Simulation summary

hafnium disilicide in Cmcm, isolated 3.16 nm thick (010) slab, [100] transport at 300 K, 21 atomic layers, two Si-terminated surfaces with an as-cut outer Si–Hf interlayer distance of 2.10 Å; PBEsol + non-self-consistent spin-orbit coupling on rescaled r2SCAN geometries (remark: not checked against measurements); width-normalized ballistic conductance at ΔEF = -0.2 eV: 15.1 G₀/nm; width-normalized ballistic conductance at ΔEF = -0.1 eV: 14.5 G₀/nm; width-normalized ballistic conductance at ΔEF = +0.1 eV: 14.0 G₀/nm; width-normalized ballistic conductance at ΔEF = +0.2 eV: 16.1 G₀/nm
Cu3Al in Pmmn, isolated 0.39 nm thick (010) slab, 3 atomic planes, both surfaces terminated by mixed Al-Cu layers, b longer than a, at 300 K, conduction along [001]; DFT-r2SCAN (remark: not checked against measurements); width-normalized ballistic conductance at ΔEF = -0.2 eV: 5.12 G₀/nm; width-normalized ballistic conductance at ΔEF = -0.1 eV: 4.65 G₀/nm; width-normalized ballistic conductance at ΔEF = +0.1 eV: 3.73 G₀/nm; width-normalized ballistic conductance at ΔEF = +0.2 eV: 2.91 G₀/nm
tungsten in Im-3m, isolated 0.46 nm thick (111) slab, at 300 K, for charge transport in the [1-21] direction in a slab of 5 atomic planes; PBEsol on rescaled r2SCAN geometries (remark: not checked against measurements; very sensitive to the Fermi level); width-normalized ballistic conductance at ΔEF = +0.1 eV: 1.59 G₀/nm
gold in Fm-3m, isolated 1.19 nm thick (111) slab, 5-atomic-layer slab, ordered O adsorption on the top side at a coverage of 6.8 × 10¹⁴ atoms/cm², conduction along [1-21] at 300 K; PBEsol + non-self-consistent spin-orbit coupling on rescaled r2SCAN geometries (remark: not checked against measurements; partly reconstructed from the ideal cut); conductance per unit width in the ballistic limit: 9.64 G₀/nm; conductance per unit cross-section in the ballistic limit: 0.634 ×10¹⁵ S/m²; ballistic conductance per unit area relative to bulk: 0.717; conductivity relative to bulk at the same constant relaxation time: 0.558; fraction of the adsorbate-free film's ballistic conductance along the same lattice direction: 0.722
tantalum carbide in Fm-3m, isolated 0.39 nm thick (111) slab, thickness 3 atomic layers, two Ta-terminated surfaces, T = 300 K, I ∥ [1-21]; PBEsol on rescaled r2SCAN geometries (remark: not checked against measurements); width-normalized ballistic conductance at ΔEF = -0.2 eV: 6.44 G₀/nm; width-normalized ballistic conductance at ΔEF = -0.1 eV: 5.83 G₀/nm; width-normalized ballistic conductance at ΔEF = +0.1 eV: 5.30 G₀/nm; width-normalized ballistic conductance at ΔEF = +0.2 eV: 4.54 G₀/nm
Cu2Al3 in P-3m1, isolated 1.14 nm thick (10-10) slab, thickness 10 atomic layers, two Al-terminated surfaces, T = 300 K, I ∥ [0001]; PBEsol on rescaled r2SCAN geometries (remark: not checked against measurements); width-normalized ballistic conductance at ΔEF = -0.2 eV: 7.01 G₀/nm; width-normalized ballistic conductance at ΔEF = -0.1 eV: 6.14 G₀/nm; width-normalized ballistic conductance at ΔEF = +0.1 eV: 4.98 G₀/nm; width-normalized ballistic conductance at ΔEF = +0.2 eV: 5.92 G₀/nm
TiSi2 in Fddd, free-standing 0.62 nm thick (010) film, with a the shortest axis and c the longest, 9 atomic layers, both faces Si-terminated and cut 0.72 Å above the next Ti layer, with 4.9 N atoms/nm² adsorbed in an ordered layer on the top face, 300 K, current along [10-1]; DFT-r2SCAN (remark: not checked against measurements; partly reconstructed from the ideal cut); width-normalized ballistic conductance at ΔEF = -0.2 eV: 2.21 G₀/nm; width-normalized ballistic conductance at ΔEF = -0.1 eV: 1.90 G₀/nm; width-normalized ballistic conductance at ΔEF = +0.1 eV: 3.19 G₀/nm; width-normalized ballistic conductance at ΔEF = +0.2 eV: 3.07 G₀/nm
Al3Ti in I4/mmm, free-standing 2.28 nm thick (112) film, D022 structure, 10 atomic layers, 300 K, current along [11-1]; PBEsol on rescaled r2SCAN geometries (remark: not checked against measurements; functionals differ widely on its moments); width-normalized ballistic conductance at ΔEF = -0.2 eV: 12.8 G₀/nm; width-normalized ballistic conductance at ΔEF = -0.1 eV: 11.3 G₀/nm; width-normalized ballistic conductance at ΔEF = +0.1 eV: 10.4 G₀/nm; width-normalized ballistic conductance at ΔEF = +0.2 eV: 9.29 G₀/nm
molybdenum disilicide in I4/mmm, isolated 2.94 nm thick (110) slab, 13-atomic-layer slab, ordered F adsorption on the top side at a coverage of 5.6 × 10¹⁴ atoms/cm², conduction along [1-10] at 300 K; RPBE on rescaled r2SCAN geometries (remark: not checked against measurements); conductance per unit width in the ballistic limit: 7.85 G₀/nm; conductance per unit cross-section in the ballistic limit: 0.205 ×10¹⁵ S/m²; ballistic conductance per unit area relative to bulk: 1.77; conductivity relative to bulk at the same constant relaxation time: 1.28; fraction of the adsorbate-free film's ballistic conductance along the same lattice direction: 0.940
triniobium aluminide in Pm-3n, isolated 1.01 nm thick (110) slab, [001] transport at 300 K, 11 atomic layers, two Nb-terminated surfaces with an as-cut outer Nb–Al interlayer distance of 0.92 Å; PBEsol on rescaled r2SCAN geometries (remark: not checked against measurements; functionals differ widely on its moments); conductance per unit width in the ballistic limit: 6.90 G₀/nm; conductance per unit cross-section in the ballistic limit: 0.533 ×10¹⁵ S/m²; ballistic conductance per unit area relative to bulk: 0.551; conductivity relative to bulk at the same constant relaxation time: 0.370
RuAl in Pm-3m, free-standing 4.01 nm thick (110) film, 19 atomic layers, 300 K, current along [1-10]; PBEsol + non-self-consistent spin-orbit coupling on rescaled r2SCAN geometries (remark: not checked against measurements; a slightly lower magnetic state may exist); width-normalized ballistic conductance at ΔEF = -0.2 eV: 49.3 G₀/nm; width-normalized ballistic conductance at ΔEF = -0.1 eV: 47.8 G₀/nm; width-normalized ballistic conductance at ΔEF = +0.1 eV: 43.1 G₀/nm; width-normalized ballistic conductance at ΔEF = +0.2 eV: 38.8 G₀/nm
niobium arsenide in I41md, isolated 4.12 nm thick (001) slab, 28 atomic layers thick, inequivalent surfaces, Nb termination on top, T = 300 K, current ∥ the more conductive in-plane ⟨100⟩ axis; RPBE on rescaled r2SCAN geometries (remark: not checked against measurements); width-normalized ballistic conductance at ΔEF = -0.2 eV: 15.0 G₀/nm; width-normalized ballistic conductance at ΔEF = -0.1 eV: 11.6 G₀/nm; width-normalized ballistic conductance at ΔEF = +0.1 eV: 7.22 G₀/nm; width-normalized ballistic conductance at ΔEF = +0.2 eV: 8.98 G₀/nm
copper dialuminide in I4/mcm, isolated 0.57 nm thick (110) slab, 5 atomic layers, Al termination on both faces, as-cut d12 = 1.35 Å to the subsurface Al layer, ordered F overlayer on the top face, coverage 4.9 atoms nm⁻², T = 300 K, I ∥ [001]; DFT-r2SCAN (remark: not checked against measurements); width-normalized ballistic conductance at ΔEF = +0.2 eV: 3.28 G₀/nm
titanium in P63/mmc, isolated 0.23 nm thick (0001) slab, 1-atomic-layer slab, [11-20] transport direction, 300 K; RPBE on rescaled r2SCAN geometries (remark: not checked against measurements); width-normalized ballistic conductance at ΔEF = -0.2 eV: 5.09 G₀/nm; width-normalized ballistic conductance at ΔEF = -0.1 eV: 5.30 G₀/nm; width-normalized ballistic conductance at ΔEF = +0.1 eV: 5.10 G₀/nm; width-normalized ballistic conductance at ΔEF = +0.2 eV: 5.16 G₀/nm
TiN in Fm-3m, free-standing 1.06 nm thick (100) film, 5 atomic layers, with 5.6 N atoms/nm² adsorbed in an ordered layer on the top face, 300 K, current along [011]; PBEsol on rescaled r2SCAN geometries (remark: not checked against measurements); conductance per unit width in the ballistic limit: 14.8 G₀/nm; conductance per unit cross-section in the ballistic limit: 1.09 ×10¹⁵ S/m²; ballistic conductance per unit area relative to bulk: 0.857; conductivity relative to bulk at the same constant relaxation time: 0.710; fraction of the adsorbate-free film's ballistic conductance along the same lattice direction: 0.837
tantalum disilicide in P6222, isolated 1.2 nm thick (10-10) slab, 17-layer slab, Si-terminated on both sides, outermost Si–Si interlayer spacing 0.66 Å before relaxation, transport along [0001] at 300 K; DFT-r2SCAN (remark: not checked against measurements); conductance per unit width in the ballistic limit: 5.71 G₀/nm; conductance per unit cross-section in the ballistic limit: 0.370 ×10¹⁵ S/m²; ballistic conductance per unit area relative to bulk: 1.11; conductivity relative to bulk at the same constant relaxation time: 0.369